Computed values

Mo(111) slab with an AlCl adsorbate layer, slab area 1.2 × 10⁻¹⁴ cm² per cell
functional: r2SCAN+rVV10//rev-vdW-DF2
remark: not checked against measurements
mean adsorption energy per adsorbate (negative if bound) (9.2 per nm²): -3.65 eV
mean adsorption energy per adsorbate (negative if bound) (10.8 per nm²): -3.51 eV
mean adsorption energy per adsorbate (negative if bound) (11.6 per nm²): -3.35 eV

gas-phase dissociation WCp → W + Cp
functional: r2SCAN-D4//ωB97X-D3(BJ)
remark: not checked against measurements; a ground state's spin is unsure; a structure keeps a stray imaginary mode
bond dissociation energy at 0 K: 3.18 eV

reaction 3 NiSi(s) + Ni(PF3)4(g) → 2/3 Ni5P4(s) + 2/3 NiP2(s) + 3 SiF4(g)
functional: RPBE//rev-vdW-DF2
remark: this method missed its lab check, putting depositions too far uphill
electronic reaction energy: -8.33 eV
reaction free energy with each gas at 1 bar (200 °C): -9.56 eV
reaction free energy with each gas at 1 bar (300 °C): -9.80 eV
reaction free energy with each gas at 1 bar (400 °C): -10.02 eV

reaction Ir(C2H4)2(acac)* + H* → Ir(C2H4)2* + Hacac* on Ir(111), Hacac: acetylacetone (enol), acac: acetylacetonate
functional: RPBE//rev-vdW-DF2
remark: this method puts whole depositions too far uphill
reaction energy (each species adsorbed separately): -0.61 eV

CH2CHCHC* → CHCHCHC* + H* on Co/Si-terminated CoSi(100)
functional: r2SCAN+rVV10//rev-vdW-DF2
remark: not checked against measurements; the slab's lower magnetic state isn't used
reaction energy (each species adsorbed separately): -0.21 eV

ion-pair production in the gas phase (e + Ir(CO)2(NO) → CO⁺ + Ir(CO)(NO)⁻ + e)
functional: ωB97M-V//ωB97X-D3(BJ)
remark: not checked against measurements; spin-contaminated
thermochemical threshold energy at 0 K: 14.30 eV

the Σ17 (334)[1-10] symmetric tilt grain boundary in CsCl-type RuAl
functional: RPBE
remark: not checked against measurements
work of separation: 3.47 J/m²

amorphous Ga2O3 (a-Ga2O3), Ga atom (neighbours O at 1.86, 1.91, 1.92, 1.92 and 2.09 Å; nearest metal Ga at 2.85 Å; 3.89 Å from the defect) at an O vacancy (charge +1; the missing O was bonded to 3 Ga; nearest metals Ga at 1.6 Å, Ga at 2.8 Å, Ga at 2.9 Å, Ga at 3.2 Å and Ga at 3.3 Å)
functional: LAK on r2SCAN geometries
remark: not checked against measurements; a learned potential made the glass; the isotropic part lacks core polarization; this form is never the stable one in HSE06
isotropic ⁶⁹Ga hyperfine coupling: 26.8 MHz
principal ⁶⁹Ga hyperfine value (smallest in size): 26.0 MHz
principal ⁶⁹Ga hyperfine value (middle in size): 26.5 MHz
principal ⁶⁹Ga hyperfine value (largest in size): 27.9 MHz

InGaZnO4 (amorphous, low density, 5.24 g/cm³), Ga atom (bonded to 4 O; 3.86 Å from the defect) at an O vacancy (charge 0; the missing O was bonded to 2 Ga and 1 Zn; nearest metals Ga at 1.5 Å, Ga at 1.6 Å, Zn at 1.9 Å, Zn at 3.1 Å and Ga at 3.7 Å)
functional: r²SCAN
remark: such values missed their lab check; a learned potential made the glass
quadrupole coupling C_Q of ⁷¹Ga: 21.9 MHz
field-gradient asymmetry η: 0.42

gas-phase reaction Al(NEt2)3 → AlH(NEt2)2 + EtN=CHMe
functional: ωB97M-V//PBE0-D3(BJ)
remark: not checked against measurements
reaction enthalpy at 298 K: 148.2 kJ/mol
Gibbs energy of reaction at 298 K and 1 bar: 89 kJ/mol
Gibbs energy of reaction at 500 K and 1 bar: 46 kJ/mol
Gibbs energy of reaction at 700 K and 1 bar: 3 kJ/mol

bare NiSi(010), in the setting Pnma, whose b is the shortest axis, surface Ni atom (bonded to H and 4 Si, and to Ge of the adsorbate; 0.1 Å above the adsorbate-free surface's top heavy atom) beside reacted GeH4 (split into GeH3 (on Ni and Si) and H (on Si)), coverage 0.89 per nm²
functional: r2SCAN ΔSCF on r2SCAN+rVV10 geometries
remark: its lab check passed, but had no case like this; the thin slab distorts; the surface is metastable, as it has a lower form; other products may be lower
core-level Ni 2p3/2 binding-energy shift (relative to the substrate's own line): -0.54 eV
initial-state part of the Ni 2p3/2 shift (relative to the substrate's own line): -0.53 eV
final-state (screening) part of the Ni 2p3/2 shift (relative to the substrate's own line): -0.01 eV

γ-TiH (space group P42/mmc)
functional: rev-vdW-DF2
remark: not checked against measurements
harmonic free energy of formation at 200 °C (from solid Ti and H2 gas at 1 bar): -0.189 eV/atom
harmonic free energy of formation at 300 °C (from solid Ti and H2 gas at 1 bar): -0.152 eV/atom
harmonic free energy of formation at 400 °C (from solid Ti and H2 gas at 1 bar): -0.115 eV/atom

tetragonal polymorph of HfO2 (P42/nmc) with 6.25% of its cation sites taken by La and 6.25% by Ta, in-plane lattice fixed to the polar phase's (001) plane at 0% biaxial strain, most stable orientation of this phase, one Hf28La2Ta2O64 special quasirandom structure
functional: r2SCAN+rVV10
remark: the tetragonal cell is distorted, and is tetragonal only on average
effective coordination number of La: 7.5
mean bond length of La: 2.408 Å
effective coordination number of Hf: 6.4
mean bond length of Hf: 2.125 Å
effective coordination number of Ta: 5.7
mean bond length of Ta: 1.989 Å

amorphous HfO2 with 6.7 OH per nm², reaction [C6H13S]* + HfCp(NMe2)3 → NMe2* + [C6H13S]Hf(C5H5)(NMe2)2 (HfCp(NMe2)3 = (cyclopentadienyl)tris(dimethylamido)hafnium) at a full inhibitor layer of hexanethiol (bound by HexSH + OH* → C6H13S* + H2O; 4.2 per nm²), less one molecule per cell,, 1.19 nm² cell
functional: optB88-vdW//r2SCAN+rVV10
remark: not checked against measurements; one patch of a glass that a learned potential made
reaction energy (from the separated reactants to the adsorbed products): -1.24 eV
reaction energy (from the separated reactants to the separated products): 0.07 eV

CF3 on clean Co(0001), molecular adsorption, coverage 1.19 nm⁻²
functional: r2SCAN+rVV10 in VASP
remark: this method missed its lab check
adsorption energy (negative if bound): -1.92 eV

substitutional F at the O site in a-InGaZnO with In:Ga:Zn = 3:2:1, parent site O, CN = 4: Ga 2.00 Å, In 2.15 Å, In 2.17 Å, In 2.23 Å, Fermi level: CBM, references: ½F2, ½O2
functional: HSE06 (relaxed in HSE06)
remark: a learned potential made the glass; not checked against measurements; one site in one model
formation energy (charge +1): -1.15 eV

the gas-phase dissociative electron attachment e⁻ + GeCl(NH2)2 → GeCl(NH2) + NH2⁻
functional: ωB97M-V//ωB97X-D3(BJ)
remark: not checked against measurements
thermochemical threshold energy at 0 K: 0.71 eV

trigonal SiO2 (space group P3121), α-quartz polymorph, expanded under negative hydrostatic pressure
functional: RPBE
hydrostatic tensile stress (at 10% mean linear strain): 23.2 GPa
hydrostatic tensile stress (at 12% mean linear strain): 25.3 GPa
hydrostatic tensile stress (at 14% mean linear strain): 26.6 GPa
hydrostatic tensile stress (at 15% mean linear strain): 27.0 GPa
hydrostatic tensile stress (at 15.2% mean linear strain): 27.1 GPa

AlCpI2 adsorbed on Al-terminated Al3Ti(110)
functional: RPBE//rev-vdW-DF2
remark: the same calculation in rev-vdW-DF2 missed its lab check; some starts fell apart, so it may be short-lived
adsorption energy (negative if bound): -1.00 eV
formation energy (against Al(s), CH4(g), HI(g) and H2(g)): 3.62 eV

gas-phase reaction MoF3(OH)2 → MoF2(OH)2 + F
functional: ωB97M-V//PBE0-D3(BJ)
bond dissociation enthalpy at 298 K: 422.7 kJ/mol
Gibbs energy of reaction at 298 K and 1 bar: 378 kJ/mol
Gibbs energy of reaction at 500 K and 1 bar: 347 kJ/mol
Gibbs energy of reaction at 700 K and 1 bar: 317 kJ/mol

amorphous In-Ga-Zn oxide (In:Ga:Zn = 4:2:3), O atom (of a hydroxyl; neighbours Zn at 1.96 Å (which has 3 O), In at 2.08 Å (6 O); H at 0.970 Å; 0.97 Å from the defect) at an O vacancy holding two H (charge +2; as one H on metal and a hydroxyl; the missing O was bonded to 3 In and 1 Zn; nearest metals In at 2.0 Å, Zn at 2.1 Å, In at 2.3 Å, In at 2.7 Å and Ga at 3.1 Å)
functional: r2SCAN ΔSCF
remark: a learned potential made the glass; without the cell's charged background, about 0.2 eV higher per unit of positive charge
core-level O 1s binding-energy shift (relative to its element's mean in the defect-free film): 1.21 eV

an isolated pair of neutral S and Cl atoms, lowest electronic state found, relative to the separate atoms
functional: scalar-relativistic MP2
remark: not checked against measurements
interaction energy (1.6 Å apart): -0.099 eV
interaction energy (1.8 Å apart): -2.481 eV

wurtzite AlN co-doped with Ca (12.5% of cation sites) and Hf (12.5% of cation sites), σ = 0, monodomain, single SQS configuration, Al36Ca6Hf6N48
functional: HSE06
remark: not checked against measurements
elastic constant C11: 301 GPa
elastic constant C12: 138 GPa
elastic constant C13: 117 GPa
elastic constant C33: 239 GPa
elastic constant C44: 95 GPa

single P_Si defect 4.4 Å beneath the Si-terminated t-MoSi2(112) surface
functional: rev-vdW-DF2
height of P above the clean surface's top atoms: -4.37 Å
displacement of P from the lattice site: 0.03 Å
distance from P to the nearest Mo: 2.53 Å
distance from P to the nearest Si: 2.63 Å
Bader charge of P: -0.65 e
largest displacement of a host atom: 0.09 Å